Calculated properties

r²SCAN+D3 gives CsGdCdSe3 (Cmcm) a calculated least direct gap of 2.56 eV. Experimentally, CsGdCdSe3 (Cmcm) has a band gap of 2.54 eV (single crystal, (001) face).

HSE06 with spin-orbit coupling gives antifluorite potassium selenide (r2SCAN+rVV10 optimized structure) a calculated least direct gap of 3.09 eV.

PBE gives brown phase BaNd₂CuO₅ (remark: 4f levels left out) a calculated least direct gap of 0.97 eV.

r²SCAN+D4 gives RbInS2 (C2/c) a calculated least direct gap of 2.72 eV.